DFT (r2SCAN) predicts that ScBr2I in P63/mmc, hexagonal (lattice fixed to that of GaBr2I) has a mean distance to the closest neighbouring atom of 2.982 Å and a mean distance between the scandium site and the 6 closest atoms of 2.869 Å.

hybrid DFT (HSE06) gives ZnMgLi2Na2Te4 in Cm, monoclinic (under uniaxial strain of +3.6% in the [010] direction, other dimensions fixed) a mean distance to the closest neighbouring atom of 2.818 Å, a shortest center-to-vertex distance in the Na coordination polyhedron of 3.125 Å and a longest Na–neighbour distance in the first coordination sphere of 3.691 Å.

DFT (r2SCAN) gives Nb2TaCN2 in P3m1, trigonal (lattice fixed to that of TaW2CN2) a mean distance to the closest neighbouring atom of 2.197 Å and a mean distance between the niobium site and the 6 closest atoms of 2.208 Å.

DFT (r2SCAN) gives Sr12Si3GeO4 in Pm (+3% uniaxial strain along [001], other dimensions held) a mean distance to the closest neighbouring atom of 2.708 Å, a shortest center-to-vertex distance in the Sr coordination polyhedron of 2.567 Å and a longest Sr–neighbour distance in the first coordination sphere of 2.625 Å.

DFT (r2SCAN) gives NbHf3CN2 in Imm2, orthorhombic (under uniaxial strain of +1% in the [001] direction, other dimensions fixed) a mean distance to the closest neighbouring atom of 2.208 Å, a shortest center-to-vertex distance in the C coordination polyhedron of 2.223 Å and a longest C–neighbour distance in the first coordination sphere of 2.310 Å.

DFT (r2SCAN) predicts that Al3CoW4 in Cm, monoclinic (lattice fixed to that of Ti4CoAl3) has a mean distance to the closest neighbouring atom of 2.645 Å and a d_avg (W site to first-shell neighbours) of 2.852 Å.

DFT (r2SCAN) gives HfSiC2 in R3m, rhombohedral (lattice fixed to that of TiSiC2) a mean distance to the closest neighbouring atom of 1.913 Å and a mean distance between the hafnium site and the 4 closest atoms of 2.050 Å.

HSE06+D3 gives ordered Hf0.75Zr0.25S2 in R-3m, rhombohedral (under uniaxial strain of +3.6% in the [1-100] direction, other dimensions fixed) a mean distance to the closest neighbouring atom of 2.540 Å, a shortest center-to-vertex distance in the S coordination polyhedron of 2.537 Å and a longest S–neighbour distance in the first coordination sphere of 2.590 Å.

r²SCAN+D3(BJ) gives AuYSTe in R-3m, rhombohedral (lattice fixed to that of LaAuSTe) a mean distance to the closest neighbouring atom of 2.736 Å and a mean distance between the yttrium site and the 4 closest atoms of 2.795 Å.

DFT (r2SCAN) gives WIr5 in Amm2 (+2.4% biaxial strain in the (100) plane, other dimensions held) a mean distance to the closest neighbouring atom of 2.730 Å, a shortest center-to-vertex distance in the W coordination polyhedron of 2.731 Å and a longest W–neighbour distance in the first coordination sphere of 2.843 Å.

hybrid DFT (HSE06) predicts that zircon-type VLaO4 ((001) in-plane biaxial strain of +2.25%, no out-of-plane cell relaxation) has a mean distance to the closest neighbouring atom of 1.848 Å, a shortest center-to-vertex distance in the La coordination polyhedron of 2.540 Å and a longest La–neighbour distance in the first coordination sphere of 2.553 Å.

DFT (PBEsol) predicts that PbMn2YSi in I4mm, tetragonal (lattice fixed to that of YMn2GeSi) has a mean distance to the closest neighbouring atom of 2.433 Å and a mean distance between the lead site and the 5 closest atoms of 2.508 Å.

DFT (r2SCAN) gives Ti3Ni2Zn in P4/mmm (+1.5% shear strain between [001] and [110]) a mean distance to the closest neighbouring atom of 2.587 Å, a shortest center-to-vertex distance in the Ni coordination polyhedron of 2.562 Å and a longest Ni–neighbour distance in the first coordination sphere of 3.113 Å.

DFT (r2SCAN) predicts that Zr6MoWN12 in Cm (+1.5% uniaxial strain along [010], other dimensions held) has a mean distance to the closest neighbouring atom of 1.988 Å, a shortest center-to-vertex distance in the Mo coordination polyhedron of 1.834 Å and a longest Mo–neighbour distance in the first coordination sphere of 1.885 Å.

DFT (r2SCAN) predicts that Cs2TaCl6 in P-3m1 (on the lattice of Cs2TaBr6) has a mean distance to the closest neighbouring atom of 2.715 Å and a d_avg (Cl site to first-shell neighbours) of 2.422 Å.

DFT (r2SCAN) predicts that Ru6TaTi5 in Cmmm, orthorhombic (lattice fixed to that of Ti5TaCo6) has a mean distance to the closest neighbouring atom of 2.586 Å and a d_avg (Ru site to first-shell neighbours) of 2.681 Å.

DFT (PBEsol) predicts that PbHgLa in P63mc, hexagonal (lattice fixed to that of EuHgPb) has a mean distance to the closest neighbouring atom of 3.033 Å and a mean distance between the lanthanum site and the 14 closest atoms of 3.536 Å.

DFT (r2SCAN) gives Ga2ZnV in I-4m2, tetragonal (under uniaxial strain of +2.4% in the [001] direction, other dimensions fixed) a mean distance to the closest neighbouring atom of 2.576 Å, a shortest center-to-vertex distance in the Zn coordination polyhedron of 2.576 Å and a longest Zn–neighbour distance in the first coordination sphere of 2.857 Å.

DFT (r2SCAN) predicts that TaRb2Br6 in Fm-3m, cubic (lattice fixed to that of Cs2TaBr6) has a mean distance to the closest neighbouring atom of 2.854 Å and a mean distance between the rubidium site and the 12 closest atoms of 3.839 Å.

DFT (PBEsol) gives AlGaCa in P63/mmc, hexagonal (remark: doubtful) a mean distance to the closest neighbouring atom of 2.779 Å.

DFT (r2SCAN) predicts that U4B3C5 in Pmm2, orthorhombic (under uniaxial strain of +3.6% in the [100] direction, other dimensions fixed) has a mean distance to the closest neighbouring atom of 1.808 Å, a shortest center-to-vertex distance in the C coordination polyhedron of 1.472 Å and a longest C–neighbour distance in the first coordination sphere of 1.576 Å.

DFT (r2SCAN) predicts that RhV in P4/mmm, tetragonal (applied [110]–[001] shear of +2.25%) has a mean distance to the closest neighbouring atom of 2.612 Å, a shortest center-to-vertex distance in the Rh coordination polyhedron of 2.612 Å and a longest Rh–neighbour distance in the first coordination sphere of 2.719 Å.

HSE06+D3 gives C10H6Se2 in P-1, triclinic ((001) in-plane biaxial strain of +2%, no out-of-plane cell relaxation) a mean distance to the closest neighbouring atom of 1.238 Å, a shortest center-to-vertex distance in the C coordination polyhedron of 1.079 Å and a longest C–neighbour distance in the first coordination sphere of 1.437 Å.

hybrid DFT (HSE06) gives Al2S3 in Cm, monoclinic (lattice fixed to that of Ga2S3) a mean distance to the closest neighbouring atom of 2.213 Å and a mean distance between the aluminum site and the 4 closest atoms of 2.269 Å.